- a-InGaZnO4 model prepared by cooling at 3 K/ps, In atom (bonded to 5 O; 3.02 Å from the defect) at an O vacancy (charge 0; the missing O was bonded to 2 In, 1 Ga and 1 Zn; nearest metals Zn at 1.5 Å, In at 1.9 Å, Ga at 2.1 Å, In at 3.0 Å and Ga at 3.6 Å): r2SCAN meta-GGA (remark: such values missed their lab check, which had only other elements; a learned potential made the glass; includes a lasting rearrangement of the glass; the sign means little, as η is near 1) ¹¹⁵In nuclear quadrupole coupling constant (C_Q) -296 MHz, quadrupole asymmetry parameter η 0.98